Calculated properties

Task: estimate the DFT-HSE06 result for Lu2NBi (space group P4/nmm) (on the lattice of La2NBi).
Answer: theoretical bandgap 0.00 eV